First-principles data

Within r2SCAN, SmZn2 in Imma is found to have an unscreened plasma frequency of 3.9 eV, a root-mean-square Fermi velocity of 0.39 ×10⁶ m/s, a ħω_ln of 10 meV, an Allen–Dynes root-mean-square phonon frequency ω_2 of 12 meV, an Eliashberg function moment 2∫ω α²F(ω) dω of 110 meV² and a median phonon energy weighted by α²F(ω)/ω of 11 meV.
Within r2SCAN, orthorhombic Y3GaSi3 in #44 is found to have a plasma frequency along the a axis of 4.3 eV, a plasma energy ħω_p in the b direction of 2.5 eV and a c-axis plasma frequency of 2.5 eV.
hexagonal LaIr3B2 in #191 was studied in r2SCAN, where its plasma frequency along the a axis equals 3.5 eV and its c-axis plasma frequency equals 4.8 eV.
Within r2SCAN, orthorhombic YPd2Si in #62 is found to have an unscreened plasma frequency of 2.4 eV, a root-mean-square Fermi velocity of 0.34 ×10⁶ m/s, a ħω_ln of 14 meV, an Allen–Dynes root-mean-square phonon frequency ω_2 of 19 meV, an Eliashberg function moment 2∫ω α²F(ω) dω of 120 meV² and a median phonon energy weighted by α²F(ω)/ω of 13 meV.
orthorhombic Ca2Ir2Cu in #71 was studied in r2SCAN, where its unscreened plasma frequency equals 4.5 eV, its root-mean-square Fermi velocity equals 0.68 ×10⁶ m/s, its ħω_ln equals 13 meV, its Allen–Dynes root-mean-square phonon frequency ω_2 equals 14 meV, its Eliashberg function moment 2∫ω α²F(ω) dω equals 52 meV² and its median phonon energy weighted by α²F(ω)/ω equals 12 meV.
WC-type MoC was studied in r2SCAN, where its unscreened plasma frequency equals 4.2 eV, its root-mean-square Fermi velocity equals 0.60 ×10⁶ m/s, its ħω_ln equals 46 meV, its Allen–Dynes root-mean-square phonon frequency ω_2 equals 56 meV, its Eliashberg function moment 2∫ω α²F(ω) dω equals 580 meV² and its median phonon energy weighted by α²F(ω)/ω equals 54 meV.
hexagonal SrGa2 in #191 was studied in r2SCAN, where its plasma frequency along the a axis equals 4.4 eV and its c-axis plasma frequency equals 2.7 eV.
Within r2SCAN, orthorhombic Sc2SiS in #63 is found to have an unscreened plasma frequency of 3.0 eV, a root-mean-square Fermi velocity of 0.38 ×10⁶ m/s, a D(E_F) including both spins of 0.43 per eV per atom, an electron-phonon interaction constant λ_el-ph of 0.31, a λ_tr of 0.33 and an energy below which phonons contribute 50% of the transport coupling constant λ_tr of 23 meV.
tetragonal ScAg4 in #87 was studied in r2SCAN, where its unscreened plasma frequency equals 4.4 eV, its root-mean-square Fermi velocity equals 0.59 ×10⁶ m/s, its ħω_ln equals 14 meV, its Allen–Dynes root-mean-square phonon frequency ω_2 equals 17 meV, its Eliashberg function moment 2∫ω α²F(ω) dω equals 48 meV² and its median phonon energy weighted by α²F(ω)/ω equals 13 meV.
hexagonal Ba4RhAuZn2 in #187 was studied in PBEsol + SOC, where its unscreened plasma frequency equals 1.8 eV, its root-mean-square Fermi velocity equals 0.34 ×10⁶ m/s, its ħω_ln equals 7.3 meV, its Allen–Dynes root-mean-square phonon frequency ω_2 equals 9.8 meV, its Eliashberg function moment 2∫ω α²F(ω) dω equals 16 meV² and its median phonon energy weighted by α²F(ω)/ω equals 7.7 meV.
tetragonal CaRu2Ge2 in #139 was studied in r2SCAN, where its unscreened plasma frequency equals 3.0 eV, its root-mean-square Fermi velocity equals 0.43 ×10⁶ m/s, its D(E_F) including both spins equals 0.33 per eV per atom, its electron-phonon interaction constant λ_el-ph equals 0.20, its λ_tr equals 0.20 and its energy below which phonons contribute 50% of the transport coupling constant λ_tr equals 16 meV.
Within r2SCAN, orthorhombic NdCoSi2 in #63 is found to have an unscreened plasma frequency of 4.4 eV, a root-mean-square Fermi velocity of 0.53 ×10⁶ m/s, a ħω_ln of 16 meV, an Allen–Dynes root-mean-square phonon frequency ω_2 of 21 meV, an Eliashberg function moment 2∫ω α²F(ω) dω of 270 meV² and a median phonon energy weighted by α²F(ω)/ω of 14 meV.
Sc5Bi4Te in I4/m was studied in r2SCAN, where its unscreened plasma frequency equals 3.0 eV, its root-mean-square Fermi velocity equals 0.56 ×10⁶ m/s, its ħω_ln equals 16 meV, its Allen–Dynes root-mean-square phonon frequency ω_2 equals 19 meV, its Eliashberg function moment 2∫ω α²F(ω) dω equals 59 meV² and its median phonon energy weighted by α²F(ω)/ω equals 21 meV.
Within PBEsol + SOC, hexagonal Ta2V3Si in #194 is found to have an unscreened plasma frequency of 3.4 eV, a root-mean-square Fermi velocity of 0.27 ×10⁶ m/s, a ħω_ln of 20 meV, an Allen–Dynes root-mean-square phonon frequency ω_2 of 24 meV, an Eliashberg function moment 2∫ω α²F(ω) dω of 440 meV² and a median phonon energy weighted by α²F(ω)/ω of 23 meV.
hexagonal Zr2NiAs2 in #194 was studied in r2SCAN, where its unscreened plasma frequency equals 2.3 eV, its root-mean-square Fermi velocity equals 0.48 ×10⁶ m/s, its D(E_F) including both spins equals 0.16 per eV per atom, its electron-phonon interaction constant λ_el-ph equals 0.18, its λ_tr equals 0.19 and its energy below which phonons contribute 50% of the transport coupling constant λ_tr equals 16 meV.
Within r2SCAN, Ca3Al2Ge2 in Immm is found to have a plasma frequency along the a axis of 3.2 eV, a plasma energy ħω_p in the b direction of 3.1 eV and a c-axis plasma frequency of 0.95 eV.
Within r2SCAN, Sc4SeS3 in Cmmm is found to have an unscreened plasma frequency of 4.0 eV, a root-mean-square Fermi velocity of 0.50 ×10⁶ m/s, a ħω_ln of 19 meV, an Allen–Dynes root-mean-square phonon frequency ω_2 of 22 meV, an Eliashberg function moment 2∫ω α²F(ω) dω of 250 meV² and a median phonon energy weighted by α²F(ω)/ω of 18 meV.
tetragonal NdRh2P2 in #129 was studied in r2SCAN, where its unscreened plasma frequency equals 3.6 eV, its root-mean-square Fermi velocity equals 0.39 ×10⁶ m/s, its D(E_F) including both spins equals 0.52 per eV per atom, its electron-phonon interaction constant λ_el-ph equals 0.55, its λ_tr equals 0.60 and its energy below which phonons contribute 50% of the transport coupling constant λ_tr equals 18 meV.
hexagonal Zr2Fe3Si in #194 was studied in PBEsol, where its plasma frequency of the majority-spin carriers equals 2.5 eV, its density of states at the Fermi energy in the majority spin channel equals 0.36 per eV per atom, its majority-spin electron–phonon coupling constant λ equals 0.37, its transport e-ph coupling strength of majority-spin electrons equals 0.37, its plasma frequency of the minority-spin carriers equals 2.0 eV and its minority-spin electronic density of states N_↓(E_F) equals 0.26 per eV per atom.
Within r2SCAN, tetragonal Nb5Cu4Si4 in #87 is found to have a plasma frequency along the a axis of 2.4 eV and a c-axis plasma frequency of 2.8 eV.
Pd6Sn2As in P-62m was studied in r2SCAN, where its unscreened plasma frequency equals 4.3 eV, its root-mean-square Fermi velocity equals 0.77 ×10⁶ m/s, its ħω_ln equals 8.7 meV, its Allen–Dynes root-mean-square phonon frequency ω_2 equals 12 meV, its Eliashberg function moment 2∫ω α²F(ω) dω equals 33 meV² and its median phonon energy weighted by α²F(ω)/ω equals 9.0 meV.
cubic Ti2Rh6B in #225 was studied in r2SCAN, where its unscreened plasma frequency equals 4.6 eV, its root-mean-square Fermi velocity equals 0.45 ×10⁶ m/s, its ħω_ln equals 19 meV, its Allen–Dynes root-mean-square phonon frequency ω_2 equals 23 meV, its Eliashberg function moment 2∫ω α²F(ω) dω equals 160 meV² and its median phonon energy weighted by α²F(ω)/ω equals 19 meV.
Within PBEsol + SOC, tetragonal Ta4CoP in #124 is found to have an unscreened plasma frequency of 1.5 eV, a root-mean-square Fermi velocity of 0.19 ×10⁶ m/s, a ħω_ln of 17 meV, an Allen–Dynes root-mean-square phonon frequency ω_2 of 20 meV, an Eliashberg function moment 2∫ω α²F(ω) dω of 120 meV² and a median phonon energy weighted by α²F(ω)/ω of 15 meV.
cubic MoAl12 in #204 was studied in r2SCAN, where its unscreened plasma frequency equals 3.8 eV, its root-mean-square Fermi velocity equals 0.59 ×10⁶ m/s, its D(E_F) including both spins equals 0.25 per eV per atom, its electron-phonon interaction constant λ_el-ph equals 0.30, its λ_tr equals 0.29 and its energy below which phonons contribute 50% of the transport coupling constant λ_tr equals 28 meV.